A Sc–O defect pair (Sc_Al–O_N) in wurtzite aluminum nitride (charge 0, spin 1/2, about C1 symmetry, nucleus: Al with 3 N at 1.89 to 1.92 Å and 1 O at 1.96 Å, 2.94 Å from the atom with the most spin) was studied in HSE06 hybrid DFT (remark: the isotropic part lacks core polarization), where its principal ²⁷Al hyperfine coupling of smallest magnitude equals 93.1 MHz, its principal ²⁷Al hyperfine coupling of second-largest magnitude equals 93.1 MHz and its largest-magnitude principal component of A(²⁷Al) equals 138 MHz.

Within HSE06 hybrid DFT, Ru on Al's site in α-Al2O3 (R-3c) (charge 0, spin 1/2, about C3 symmetry, nucleus: Al with 6 O at 1.85 to 1.99 Å, 3.54 Å from the atom with the most spin, mean of 3 alike) (remark: the isotropic part lacks core polarization) is found to have a principal ²⁷Al hyperfine coupling of smallest magnitude of 2.13 MHz, a principal ²⁷Al hyperfine coupling of second-largest magnitude of 2.24 MHz and a largest-magnitude principal component of A(²⁷Al) of 4.22 MHz.